Calculated properties

1. BaO₈V₃ [P2₁/m, No. 11], K atom occupying a Ba lattice site, 1 in 4: r²SCAN+rVV10 total spin moment ms of the cell 3 Bohr magnetons, maximum spin magnetic moment on a single atom 0.568 Bohr magnetons
2. scandium oxyorthosilicate [I4₁/amd, No. 141], neutral vacancy on the O sublattice (4-fold site), 32-atom cell, from the pure elements: PBEsol formation energy 6.71 eV
3. Al₄CoCu₂ [R3̄m, No. 166], neutral interstitial O atom, 28-atom cell: PBEsol+DMFT maximum PM-phase persistent d-shell moment 0.364 Bohr magnetons, largest unscreened (instantaneous) d-shell local moment 1.395 Bohr magnetons
4. Ni₉Sb₂Si [P4/mmm, No. 123]: r2SCAN electronic DOS in a window of about ±0.4 eV centered on the Fermi energy 0.681 states/eV per atom
5. Al₆BGaN₈ [F4̄3m, No. 216], neutral native Ga interstitial, 32-atom cell, from the pure elements: optPBE-vdW (remark: doubtful: it includes the strain energy of another functional's geometry) formation energy 5.72 eV
6. AlHf₂Pt₂Sb [Fdd2, No. 43], neutral vacancy on the Hf sublattice, 24-atom cell: AM05 maximum spin magnetic moment on a single atom 0.001 Bohr magnetons
7. (110)-oriented Ge₂SiSn surface [Imm2, No. 44], 11.8 Å film, hydrogen-capped: PBEsol ionisation energy 4.48 eV
8. Y5Sc4Rh4 [I4/m], (110) surface, 8.3 Å film: HSE06 computed band gap Eg 0.00 eV
9. (100)-oriented CuAl2-type NiTa₂ surface, 6.2 Å film: SevenNet-l3i5 (machine-learned potential) surface energy γ 2.33 J m-2
10. Ag₂CaSr₂ [P4/mbm, No. 127]: HSE06 electronic DOS in a window of about ±0.4 eV centered on the Fermi energy 0.576 states/eV per atom
11. Be₄HfZr [C2/m, No. 12]: LDA electronic DOS in a window of about ±0.4 eV centered on the Fermi energy 0.653 states/eV per atom
12. Pt4S5Te3 [Pm], neutral S vacancy (site 5 of 5), 24-atom cell: r2SCAN electronic DOS in a window of about ±0.4 eV centered on the Fermi energy 0.288 states/eV per atom